First-principles data

| Compound | Space group | Case | Functional | Remark | Result |
|---|---|---|---|---|---|
| ZrGeO4 | I41/a | +1.6% biaxial strain in the (100) plane | rigid-ion Morse (force field) | - | strain energy Es 7.067 meV per atom; mean in-plane stress σ∥ (positive = tensile) 6.428 GPa |
| In2SnS | I-42d | (001)-plane biaxial strain: +1.5% | GGA-PBEsol | - | strain energy Es 1.937 meV per atom; mean in-plane stress σ∥ (positive = tensile) 0.675 GPa |
| LT-ZrMo2O8 | - | (001)-plane biaxial strain: -0.8% | r²SCAN | - | strain energy Es 0.839 meV per atom; mean in-plane stress σ∥ (positive = tensile) -0.936 GPa |
| CuC2N3 | Cmcm | -1% biaxial strain in the (010) plane | rVV10 | doubtful: it relaxed to a cell whose proportions differ from the given one's by over 8% | strain energy Es 0.420 meV per atom; mean in-plane stress σ∥ (positive = tensile) -0.418 GPa |
| hexagonal ZnS | - | +4.5% shear, axes [1-100] and [0001] | PET-OMat-S+D3(BJ) (machine-learned potential) | - | strain energy Es 3.463 meV per atom; shear stress 1.266 GPa |
| ordered Mg0.5Hg0.5O | R-3m | +1.2% [0001] uniaxial strain | vdW-DF-C09 | - | strain energy Es 2.186 meV per atom; uniaxial stress σ (positive in tension) 4.374 GPa |
| InGaAl2N4 | Amm2 | -0.5% biaxial strain in the (001) plane | MACE-MPA-0 (machine-learned potential) | - | strain energy Es 0.425 meV per atom; mean in-plane stress σ∥ (positive = tensile) -1.121 GPa |
| AlP | P4_2/mnm | +1.5% equibiaxial strain in (100), other strain components zero | r²SCAN | - | strain energy Es 5.898 meV per atom; mean in-plane stress σ∥ (positive = tensile) 2.878 GPa |
| ordered Mg0.5Zn0.5O | P3m1 | uniaxial [0001] strain of +4.5%, laterally clamped | GGA-PBEsol | - | strain energy Es 11.78 meV per atom; uniaxial stress σ (positive in tension) 7.924 GPa |
| TiNiSi4 | R-3m | +1.5% [11-20] uniaxial strain | PET-OMat-S (machine-learned potential) | - | strain energy Es 1.245 meV per atom; uniaxial stress σ (positive in tension) 1.793 GPa |
| ordered Mg0.5Zn0.5Se | P-4m2 | +2.25% shear, axes [100] and [001] | GGA-PBEsol | - | strain energy Es 1.003 meV per atom; shear stress 0.596 GPa |
| 1T-PtS2 | - | (10-10)-plane biaxial strain: -1.5% | r2SCAN+D3(BJ) | - | strain energy Es 3.118 meV per atom; mean in-plane stress σ∥ (positive = tensile) -1.830 GPa |